First-principles data

Compound & Space group & System & Functional & Remark & Substitution energy E$_{sub}$ [eV] \\
\hline
stannite Cu2ZnGeS4 & I-42m & Si substituting for Ge, 1 in 5 & DFT-HSE06 & - & -0.91 \\
MgLa$_{3}$Al$_{2}$ & P4/mmm & Ni substituting for Al, site fraction 1/8 & DFT-r2SCAN & - & 0.52 \\
Cu$_{2}$ZnSnS$_{4}$ (copper zinc tin sulfide) & I-42m & Rh substituting for Zn, site fraction 1/4 & DFT-PBEsol & - & 1.84 \\
LuScHfO$_{5}$ & Cmc2$_{1}$ & Cl substituting for O (site 2 of 5), site fraction 1/20 & DFT-PBEsol & doubtful: two programs disagree under PBEsol & 4.62 \\